compound  space group  theory  result
CeNdN2  R-3m  r2SCAN  ρλ along the worst axis 39.7 ×10⁻¹⁶ Ω m²
FeRhGe2  Pmc2_1  r2SCAN  ρλ along the worst axis 47.4 ×10⁻¹⁶ Ω m²
Sc2Fe2Si2C  C2/m  r2SCAN  ρλ along the worst axis 48.3 ×10⁻¹⁶ Ω m²
YScAu6  Pmm2  r2SCAN  ρλ along the worst axis 20.4 ×10⁻¹⁶ Ω m²
LaRh2B2  Fddd  r2SCAN  ρλ along the worst axis 24.5 ×10⁻¹⁶ Ω m²
Ca2Pt2AlSn3  Cm  r2SCAN  ρλ along the worst axis 29.1 ×10⁻¹⁶ Ω m²
VMnAs  Pnma  r2SCAN  ρλ along the worst axis 92.7 ×10⁻¹⁶ Ω m²; current spin polarization -48 %
VW5Cr4  P4/mmm  r2SCAN  ρλ along the worst axis 13.6 ×10⁻¹⁶ Ω m²